First-principles data

Q: What does r2SCAN give for Dy₂PdGa₃ in #8?
A: The formation energy is -0.9 eV/atom.

Q: What does r2SCAN give for Hf₄TiN₄ in #87?
A: The redness a* less yellowness b* is -7.3.

Q: What does r2SCAN give for the (130) surface of Sc3AuO in Imma?
A: The surface energy is 1.7 J/m2.

Q: What does r2SCAN+rVV10 give for MgTe₃O₈ in #84?
A: The volume is 12 Å³/atom.

Q: What does r2SCAN+rVV10 give for chalcopyrite AgGaS₂ in #122?
A: The lattice thermal conductivity in its best direction at 300 K by the Boltzmann equation in r2SCAN is 0.97 W/(m K) and the rise in the lattice thermal conductivity in r2SCAN with dispersion forces at 300 K with one isotope of each element is 0.65 %.

Task: estimate the the Boltzmann equation for a metal (on r2SCAN's electron-phonon coupling, with PBEsol's spin-orbit correction) result for Sc2SnSb in Cmcm.
Answer: mean free path of electrons at 300 K in r2SCAN, with any correction for spin-orbit coupling 10.1 nm, phonon-limited resistivity at 300 K in r2SCAN, with any correction for spin-orbit coupling 39.31 μΩ cm, resistivity at 300 K of a square wire 8 nm wide in r2SCAN, with any correction for spin-orbit coupling 46.1 μΩ cm, Drude lifetime of the electrons at 300 K in r2SCAN, with any correction for spin-orbit coupling 19.0 fs, ratio of the highest to the lowest resistivity by direction 2.76 and phonon-limited resistivity at 300 K along the best direction 25.03 μΩ cm

Q: What does r2SCAN+rVV10 give for LaMgGa in #189?
A: The net magnetic moment is 0.0 μB/atom.

Task: estimate the r2SCAN result for LaMgCu₂ in #194.
Answer: width of the hyperbolic range of photon energy 0.00 eV, chroma C* 8, lightness L* 80, redness a* 6, yellowness b* 6 and least plasma energy over polarisations 3.10 eV

Q: What does r2SCANh give for InAl₂P₃ in #9?
A: The computed band gap is 2.4 eV.

Q: What does r2SCAN, with independent particles give for HgTl₂In in #65?
A: The film's extinction coefficient k at 193 nm is 1.52, the film's refractive index n at 193 nm is 0.46 and the thickness for an optical density of 3 at 193 nm is 78 nm.

Task: estimate the r2SCAN+rVV10, with independent particles result for Ho2InTe in Cmcm.
Answer: film's extinction coefficient k at 365 nm 1.45 and film's refractive index n at 365 nm 2.58

Q: What does r2SCAN give for Na₃AgO₂ in #72?
A: The bulk modulus is 58 GPa.